DFT results

At the r2SCAN level, Mn2Cr3V (Cm) shows a ⟨q_Bader⟩(V) of 0.48 e, a ⟨q_Bader⟩(Cr) of 0.00 e and a ⟨q_Bader⟩(Mn) of -0.24 e. According to r2SCAN+rVV10, C17H20O (Cc) has a C–H nearest-neighbor distance of 1.08 Å, a C–C nearest-neighbor distance of 1.34 Å and a C–O nearest-neighbor distance of 1.38 Å. According to r2SCAN+rVV10, C8H8OS2 (P21) has a hole effective mass along [010] of 1.4 m₀ and a hole effective mass along a of 1.9 m₀. At the r2SCAN level, CaPd2Au3 (P6/mmm) shows a ħω_p of 5.33 eV, an rms Fermi velocity ⟨v_F²⟩^(1/2) of 9.11 ×10⁵ m/s, a ρ0 × λ of 16.7 ×10⁻¹⁶ Ω m², a minimum plasma frequency of 5.04 eV, a maximum Drude plasma frequency of 5.47 eV and an electrical resistivity times electron mean free path (ρ·λ) for transport along the best axis of 16.4 ×10⁻¹⁶ Ω m².